Calculated properties

r²SCAN+rVV10 run on pristine Ru(0001), reaction RuCpEt(CO)2 → C9H9O2Ru* + H* (by C-H scission; RuCpEt(CO)2 = dicarbonyl(cyclopentadienyl)(ethyl)ruthenium) at a full inhibitor layer of acetic acid (bound by AcOH → C2H3O2* + ½ H2; 7.6 per nm²), less one molecule per cell,, cell footprint 1.57 nm² finished: interatomic distance between the reacting carbon and hydrogen atoms at the transition state = 1.96 Å, interatomic distance between the reacting hydrogen and ruthenium atoms at the transition state = 1.79 Å, interatomic distance between the reacting carbon and ruthenium atoms at the transition state = 2.97 Å